S substituting for N (site 1 of 3) in Hf2Zr4CN5 (space group Pmmm) (1 in 20) was studied in r²SCAN+D3(BJ), where its substitution energy equals 2.35 eV.
C substituting for P in BaV2P2 (space group I4/mmm) (1 in 10) was studied in r²SCAN+SOC, where its substitution energy equals 1.81 eV.
Within TM, Li substituting for Ag (site 1 of 2) in Ag2GaSnSe4 (silver gallium tin selenide) (space group I-4) (1 in 10) (remark: doubtful: it includes the strain energy of another functional's geometry) is found to have a substitution energy of -2.17 eV.
Within PBEsol, Sb substituting for Hf in cubic HfV2O7 (space group Pa-3) (1 in 4) is found to have a substitution energy of 7.39 eV.
Within BEEF-vdW, Fe substituting for Mn in tau-MnAl (1 in 16) (remark: doubtful: it includes the strain energy of another functional's geometry) is found to have a substitution energy of 0.20 eV.
Within PET-OMat-S (machine-learned potential), Ti substituting for Zr in cubic BaZrO3 (space group Pm-3m) (1 in 8) is found to have a substitution energy of 1.28 eV.
Within r²SCAN, P substituting for Se (5-fold site) in SrLuCuSe3 (strontium lutetium copper selenide) (space group Cmcm) (1 in 18) is found to have a substitution energy of 2.26 eV.
P substituting for C in Nb3Al2C (space group P4132) (1 in 4) was studied in PBEsol, where its substitution energy equals 0.15 eV.
Within r²SCAN, Pt substituting for Ni in NiP2 (nickel phosphide) (space group Pnnm) (1 in 8) is found to have a substitution energy of -0.69 eV.
Pb substituting for Nb in A15 Nb3Pt (space group Pm-3n) (1 in 24) was studied in PET-OMat-S (machine-learned potential), where its substitution energy equals 1.52 eV.
P substituting for As (site 2 of 4) in Ga6AlAs4Sb3 (space group P1) (1 in 8) was studied in BEEF-vdW (remark: doubtful: it includes the strain energy of another functional's geometry), where its substitution energy equals -0.04 eV.
Within PBEsol, P substituting for C (site 3 of 3) in TaNb5C6 (space group P-3m1) (1 in 24) is found to have a substitution energy of 1.18 eV.
Te substituting for Bi (site 1 of 2) in BiAs2S4 (space group P1) (1 in 4) was studied in HSE06 (remark: doubtful: it includes the strain energy of another functional's geometry), where its substitution energy equals 1.63 eV.
Cl substituting for O (2-fold site) in hexagonal KLiSO4 (1 in 24) was studied in vdW-DF-cx (remark: doubtful: it includes the strain energy of another functional's geometry), where its substitution energy equals 2.90 eV.
Within PBEsol, Br substituting for Te in Zr7Te (zirconium telluride) (space group Fm-3m) (1 in 4) is found to have a substitution energy of 1.87 eV.
Within r²SCAN, Te substituting for Al in chalcopyrite CuAlSe2 (space group I-42d) (1 in 8) is found to have a substitution energy of 4.10 eV.